Calculated properties

Si-doped tetragonal HfO₂ (P42/nmc) with 6.25% of the cation sites substituted, polar-phase (001) in-plane lattice, ε_∥ = -3%, this phase in its lowest-energy epitaxial orientation, single quasirandom Hf₃₀Si₂O₆₄ supercell | r²SCAN+rVV10 (remark: the tetragonal cell is distorted, and is tetragonal only on average) | mean Born effective charge of Si 3.91 e | mean Born effective charge of Hf 5.15 e | mean Born effective charge of O -2.54 e
monoclinic ZrO₂, space group P21/c, with Si on 6.25% and Ti on 6.25% of cation sites, zero external stress, random alloy modelled by one Zr₂₈Si₂Ti₂O₆₄ SQS | r²SCAN+rVV10 (remark: the monoclinic phase is strongly distorted) | mean Born effective charge of Si 4.07 e | mean Born effective charge of Zr 5.29 e | mean Born effective charge of Ti 5.23 e | mean Born effective charge of O -2.61 e